Simulation summary

Within r2SCAN with independent particles and HSE06's gap, PdSe2O5 [C2/c, no. 15] is found to have an Abbe no. of 23.5, a variation of the optical absorption onset with polarisation of 0.15 eV, an independent-particle electronic dielectric constant of 4.13, a theoretical maximum solar cell efficiency for a film 500 nm thick of 1.2 % and an α(589 nm) of 0.00 per μm.